With optB88-vdW//r²SCAN+rVV10, we obtain for methoxo(methyl)bis(methylcyclopentadienyl)hafnium adsorbed on a full inhibitor layer of ethanol (bound by EtOH + OH* → C2H5O* + H2O; 5.9 per nm²) on amorphous HfO2 with 6.7×10¹⁴ OH/cm² (1.19 nm² of surface per supercell) (remark: not checked against measurements; one patch of a glass that a learned potential made) a molecular adsorption energy (negative if bound) of -1.14 eV.
Calculations on bis(hexafluoroacetylacetonato)copper adsorbed on a full inhibitor layer of butanethiol (bound by BuSH → C4H9S* + ½ H2; 6.1 per nm²), less one molecule per cell, on bare Cu(111) (1.48 nm² cell) with rev-vdW-DF2//r²SCAN+rVV10 (remark: not checked against measurements; the adsorbed precursor is ionized, so this holds only at about one per cell) yield a molecular adsorption energy (negative if bound) of -1.09 eV.
Calculations on HfCl4 adsorbed on a full inhibitor layer of butanethiol (bound by BuSH → C4H9S* + ½ H2; 5.3 per nm²) on W(110) + (2×1)-O(3-fold hollow) at θ = 1/2 (1.70 nm² of surface per supercell) with r²SCAN+rVV10 (remark: not checked against measurements) yield a molecular adsorption energy (negative if bound) of -0.41 eV.
With rev-vdW-DF2//r²SCAN+rVV10, we obtain for ZrCl4 adsorbed on a full inhibitor layer of aniline (bound by aniline → C6H6N* + ½ H2; 4.5 per nm²), less one molecule per cell, on clean TiN(100) (1.78 nm² of surface per supercell) (remark: not checked against measurements; its electronic state is in doubt) a molecular adsorption energy (negative if bound) of -1.24 eV.
With rev-vdW-DF2//r²SCAN+rVV10, we obtain for tris(acetylacetonato)ruthenium adsorbed on a full inhibitor layer of (dimethylamino)trimethylsilane (bound by SiMe3(NMe2) → SiC5H14N* + ½ H2; 1.9 per nm²) on bare Ru(0001) surface (1.57 nm² of surface per supercell) (remark: not checked against measurements) a molecular adsorption energy (negative if bound) of -0.84 eV.
Calculations on MoO2Cl2 adsorbed on a full inhibitor layer of octylphosphonic acid (bound by OctPO3H2 + OH* → PC8H18O3* + H2O; 4.1 per nm²) on amorphous SiO2 with 4.1×10¹⁴ OH/cm² (1.45 nm² of surface per supercell) with optB88-vdW//r²SCAN+rVV10 (remark: not checked against measurements; one patch of a glass that a learned potential made; the slab has a lower form) yield a molecular adsorption energy (negative if bound) of -0.63 eV.